DFT results

SiO$_{2}$ in the amorphous state, one CO molecule, one amorphous cell, at its Si7O7 ring bottleneck, nearest atom 2.09 Å from the center in the gas-free matrix, minimum penetrant–matrix distance C–O 2.57 Å | r²SCAN+rVV10 (remark: not checked against measurements; a learned potential made the glass) | E$_{a}$ for permeation (highest transition state on the easiest route through the glass vs. the free gas): 0.69 eV | diffusion activation energy E$_{D}$ (maximum along the most favourable pathway through the glass, measured from the most stable site): 0.99 eV | ZPVE contribution to the permeation energy barrier: 0.05 eV